First-principles data

α-Al2O3 (space group R-3c), Cl on O's site next to Ga on Al's site, charge 0, spin 1/2, about C1 symmetry, nucleus: O with 3 Al at 1.83 to 1.93 Å and 1 Ga at 1.98 Å, 1.98 Å from the atom with the most spin | PBEsol on HSE06 geometries (remark: this charge is never the stable one; the sign means little, as η is near 1) | electric quadrupole interaction constant eQV_zz/h of O-17: 1.60 MHz
Ru(0001) with a quarter monolayer of atomic oxygen adsorbed at hcp hollows in a (2×2) arrangement, Nb atom (bonded to 5 Cl, and to O of the surface) of intact adsorbed NbCl5, surface concentration Γ = 0.99 nm⁻² | RPBE ΔSCF on r2SCAN+rVV10 geometries (remark: its lab check passed, but had no case like this; its calibration, in a metal, may not carry over; less sure for a transition metal in a compound) | Nb 3d5/2 core-level binding energy relative to E_F (calibrated against one experimental peak): 204.76 eV
gaseous ZrF4(thf), name: tetrafluoro(tetrahydrofuran)zirconium | G0W0@ωB97X-D3(BJ)//ωB97X-D3(BJ) (remark: not checked against measurements) | binding energy of occupied level 13, counted from the highest, with levels of like energy grouped: 18.2 eV | binding energy of occupied level 14, counted from the highest, with levels of like energy grouped: 18.2 eV | binding energy of occupied level 15, counted from the highest, with levels of like energy grouped: 20.9 eV | binding energy of occupied level 16, counted from the highest, with levels of like energy grouped: 20.9 eV | binding energy of occupied level 17, counted from the highest, with levels of like energy grouped: 24.9 eV | binding energy of occupied level 18, counted from the highest, with levels of like energy grouped: 26.1 eV
amorphous InGaZnO4, O vacancy holding one H (charge 0; as H on metal; the missing O was bonded to 1 In, 2 Ga and 1 Zn; nearest metals Ga at 1.8 Å, Zn at 2.1 Å, In at 2.3 Å, Ga at 2.4 Å and In at 3.3 Å) | HSE06 on r2SCAN geometries (remark: not checked against measurements; a learned potential made the glass; it may ionize in a larger cell; this form is never the stable one in HSE06) | standard deviation of the full EPR spectrum due to In, Ga and H hyperfine splittings: 376.7 mT | root-mean-square width of the entire electron spin resonance spectrum arising from indium, gallium and hydrogen hyperfine interactions (neglecting the nucleus that broadens it most): 16.4 mT | spin participation ratio (as a fraction of a cell of about 170 atoms): 0.044